Simulation summary

## GaSb
rev-vdW-DF2 results
ωTO(Γ): 212 cm⁻¹
experiment: zone-centre TO phonon 231 cm⁻¹ (zincblende, single crystal, 300 K, Raman scattering)